DFT results

[r2SCAN+rVV10] HgSrGeSe4 in Ama2, T/K = 300: lattice thermal conductivity (κ_l) along [100] = 0.51 W/m-K, b-axis lattice thermal conductivity = 0.52 W/m-K, lattice part of the thermal conductivity along c = 0.62 W/m-K
[DFT (r2SCAN)] SnCuNd3S7 in P63 (remark: signs depend on the cell's orientation): NLO coefficient d33 = -4.54 pm/V, NLO coefficient d31 = -1.97 pm/V
[DFT (r2SCAN)] half-Heusler IrTiSb: mean Ti on-site force constant = 173 N/m, mean Ir on-site force constant = 232 N/m, mean Sb on-site force constant = 217 N/m
[DFT (r2SCAN)] hafnium dioxide in Pca21, T/K = 600: phonon frequency below which 50% of the heat is carried = 73 cm⁻¹, phonon frequency below which 90% of the heat is carried = 349 cm⁻¹